Computed values

compound; symmetry; case; method; remark; result
Y5Ge3; P63/mcm; neutral Xe interstitial, 32-atom cell; r2SCAN; -; maximum host-atom displacement 0.355 Å
Sc₅SnTe₅; C2/m, #12; (100) surface plane, film 18.4 angstroms in thickness; r2SCAN; -; "average distance from each atom to its closest neighbor 2.874 Å; slab thickness d between the centres of the outermost atoms 17.03 Å; shortest interatomic distance 2.770 Å"
CaTlInPbBr₆; R3, #146; -; r2SCAN; -; cell volume per atom 37 A^3/atom
W₃RuIr₂; P4/mmm, #123; (101) surface plane, film 8.0 angstroms in thickness; TM; -; density of states within about 0.2 eV of the Fermi energy 0.934 states/eV per atom
BaCaZnIn; F4̄3m, #216; (110) surface plane, film 5.5 angstroms in thickness; HSE06; -; calculated band gap 0.0 eV
Rb₂PdH₄; I4/mmm, #139; (100) surface plane, film 6.0 angstroms in thickness; r2SCAN; -; electron affinity χ 1.3 eV
LaIrNi2; R3m; (11-20) surface, 4.2 Å film; PBEsol; -; work function Φ 4.2 eV
TlMnAlF₆; P312, #149; neutral interstitial helium (Heᵢ), 27-atom supercell; PBEsol+DMFT; -; "largest screened d-shell local moment in the paramagnetic phase 4.920 μ_B; instantaneous d-shell moment (maximum over sites) 4.928 μ_B"
AgCu₄Al₂; I4/mmm, #139; (100) surface plane, film 6.0 angstroms in thickness; PBEsol; doubtful: the cells may differ in a second way, such as a distortion that only some of them made, so their differences needn't come from the stated change; E_surf 1.7 J/m²
RhCo₂NiAl₄; R3̄m, #166; (101̄0) surface plane, film 4.7 angstroms in thickness; PBEsol; doubtful; "average distance from each atom to its closest neighbor 2.412 Å; slab thickness d between the centres of the outermost atoms 3.558 Å; shortest interatomic distance 2.356 Å"
Sc₂Ir₃Ga; P3̄m1, #164; (101̄0) surface plane, film 7.6 angstroms in thickness; HSE06; doubtful: it includes the strain energy of another functional's geometry; E_surf 2.4 J/m²
PtAgCuAl₉; P4mm, #99; lead dopant on an aluminum site (Pb_Al) (site 9 of 9), 1-in-36 replacement; HSE06; -; substitution energy 1.3 eV
YScFe₂CGe₂; Cm, #8; (010) surface plane, film 5.8 angstroms in thickness; PBEsol; -; "average distance from each atom to its closest neighbor 2.088 Å; slab thickness d between the centres of the outermost atoms 4.105 Å; shortest interatomic distance 1.718 Å"
Sr2PbSnO6; P21/c; -; PBEsol; -; calculated lowest direct bandgap 1.383 eV
stillwellite-type lead borophosphate; -; -; PBE0; -; "calculated widest band gap in the vicinity of the Fermi level 6.753 eV; calculated HOMO-LUMO energy gap ΔEHL 6.753 eV"
beta-MoGe2; I4/mmm; Sn substituting for Ge, 1 in 18; PBEsol; -; density of states within about 0.4 eV of the Fermi energy 0.258 states/eV per atom